Calculated properties

Formula  Space group  Case  Method  Result
PtGeS  Pca21  (100) surface, 5.9 Å film  LDA  ionization potential (IP) 5.95 eV
Nb3WCN3  P3m1, no. 156  (11-20)-oriented surface, 4.4 Å thick  HSE12s  electron work function 4.01 eV
Zr$_{2}$ZnIn  P4/mmm  -  HSE06  mean density of states in a window of roughly ±0.4 eV centred on E$_{F}$ 0.686 states/eV per atom
TaW$_{2}$Mo  Imm2  V$_{\mathrm{Ta}}$[0], 36-atom host supercell  r²SCAN  average outward movement of the atoms coordinating the defect site -0.049 Å; maximum atomic displacement in the host lattice 0.054 Å